r²SCAN gives NbVCu2Si4 (space group P4mm) a reflectance (450 nm) of 48 %, a reflectance (550 nm) of 55 %, a reflectance (633 nm) of 56 % and a reflectance (650 nm) of 55 %.
r²SCAN predicts that Fe2IrGa (space group P4/mmm) has a shear modulus of 79.4 GPa, a Young's modulus of 211 GPa, a Poisson ratio of 0.33, a density of 11.8 g/cm³, a hydrostatic bulk modulus of 205 GPa and a universal anisotropy index of 1.1.